Calculated properties

With RPBE at r²SCAN's lattice, we obtain for a complex of substitutional Sn and the N interstitial in diamond cubic silicon (charge -1, Cs symmetry, local vibrational mode: the 3rd highest of 3, mostly of atoms other than the defect's N) a harmonic wavenumber for a supercell of 64 lattice sites with single-k-point sampling of 540 cm⁻¹.
Calculations on a complex of C on the Si site and P on the Si site in beta-silicon nitride (charge +1, Cs symmetry, local vibrational mode: the 2nd highest of 5) with HSE06 at r²SCAN's lattice yield a vibrational frequency in the harmonic approximation of 1257 cm⁻¹.